compound, case, method, remark, smallest bond length between F of the adsorbate and Al of the surface [Å]
atomic F adsorbed on Al-terminated Al3Ta(110) precovered with 17.2 F per nm², slab cell with a surface area of 1.4 nm², rev-vdW-DF2, the surface itself rearranges; the layer rearranges into a lower form than its reference; the layer has a lower arrangement that the search missed; may include a further rebuilding of the surface; the layer is metastable, 1.83
F_ad on the Al-terminated Al3Ti(110) slab already carrying 10.7 C adatoms per nm², slab cell with a surface area of 1.4 nm², rev-vdW-DF2, the surface itself rearranges; the layer rearranges into a lower form than its reference; the layer has a lower arrangement that the search missed; may include a further rebuilding of the surface, 1.87